compound  case  functional  remark  lowest temperature of the ALD window (scanned from 50 to 400 °C) [°C]
Ir(hfac)(CO)2/O2 thermal ALD process for Ir on Ir(211)  doses: 10 Pa for 2 s then 100 Pa for 10 s, with 5 s purges, hfac: hexafluoroacetylacetonate  a mean-field microkinetic model on rev-vdW-DF2 (worse than guessing on published processes)  this model missed its lab check; every site acts as a step edge in the model; the precursor already loosens a ligand as it lands; the model has no sink for the precursor's carbon, so any that stays limits growth; crowding rests on a rough rule; rests on which adsorbates are assumed to crowd each other; the precursor may go on decomposing, so the real window may end far lower; the film may be impure; by-products leave only because the model's crowding weakens their binding; near this end, the outcome rests on a by-product's vapour pressure, which is very unsure  350